First-principles data

HSE06 predicts that the C_Si–Ge_Si complex in beta-N4Si3 (in its lowest form at each charge) (remark: the supercell may bias an open shell's anisotropy; its two charges lie on unlike sites or axes; not checked against measurements) has a transition level above the valence band top at a hydrostatic volume change of +1.5% (0/-1) of 3.982 eV, a transition level above the valence band top at -2% biaxial strain in the (001) plane (0/-1) of 4.211 eV, a transition level above the valence band top at -1% strain under uniaxial stress along [100] in the most favourable orientation (0/-1) of 4.142 eV and a transition level above the valence band top at +1% strain under uniaxial stress along [100] in the most favourable orientation (0/-1) of 4.135 eV.